Computed values

compound	symmetry	method	result
PtCuNaO4	C2/m, no. 12	r2SCAN+U	N(EF) 0.23 per eV per atom; bare Sommerfeld coefficient 3.85 mJ/(mol K²); Fermi-level density of states g(EF) in the presence of SOC 0.25 per eV per atom
SnGa3Y4	Imm2, no. 44	r²SCAN	N(EF) 0.52 per eV per atom; bare Sommerfeld coefficient 9.84 mJ/(mol K²)